We ran DFT-r2SCAN on a neutral silicon-on-germanium antisite (site 3 of 4) in ordered Ge0.625Si0.375 (space group Amm2, orthorhombic) (supercell size: 48 atoms) and found that its average outward breathing displacement of the defect's nearest neighbours is -0.037 Å and its maximum displacement of a host atom from its unrelaxed position is 0.038 Å. When a neutral thallium vacancy in TlTaF6 (space group R-3, rhombohedral) (supercell size: 32 atoms) is calculated with DFT-PBEsol, the average outward breathing displacement of the defect's nearest neighbours is -0.082 Å and the maximum displacement of a host atom from its unrelaxed position is 0.410 Å. We ran DFT-r2SCAN on a neutral niobium-on-iron antisite in NbFe2Pd (space group P4/mmm, tetragonal) (supercell size: 32 atoms) and found that its average outward breathing displacement of the defect's nearest neighbours is 0.067 Å and its maximum displacement of a host atom from its unrelaxed position is 0.105 Å. We ran DFT-r2SCAN on a neutral Ba vacancy (site 1 of 2) in Ba3NbFe2O9 (space group P-3m1) (30-atom cell) and found that its average outward breathing displacement of the defect's nearest neighbours is 0.023 Å and its maximum displacement of a host atom from its unrelaxed position is 0.157 Å. When a neutral barium-on-strontium antisite in BaSr2S3 (space group P-3m1, trigonal) (supercell size: 24 atoms) is calculated with DFT-r2SCAN, the average outward breathing displacement of the defect's nearest neighbours is 0.071 Å and the maximum displacement of a host atom from its unrelaxed position is 0.072 Å. When a neutral arsenic vacancy (site 5 of 5) in Ga3Al3As5Sb (space group Pm, monoclinic) (supercell size: 24 atoms) is calculated with DFT-r2SCAN, the average outward breathing displacement of the defect's nearest neighbours is -0.162 Å and the maximum displacement of a host atom from its unrelaxed position is 0.701 Å. We ran DFT-r2SCAN on a neutral indium vacancy (site 1 of 3) in PdIn6 (space group P4/mmm, tetragonal) (supercell size: 28 atoms) and found that its average outward breathing displacement of the defect's nearest neighbours is -0.073 Å and its maximum displacement of a host atom from its unrelaxed position is 0.124 Å. When a neutral Ge vacancy (next to 4 Si) in Sn3Ge2Si3 (space group P3m1) (32-atom cell) is calculated with DFT-r2SCAN (remark: doubtful: the cell's symmetry or starting geometry may have kept it from a lower structure), the average outward breathing displacement of the defect's nearest neighbours is -0.627 Å and the maximum displacement of a host atom from its unrelaxed position is 2.190 Å.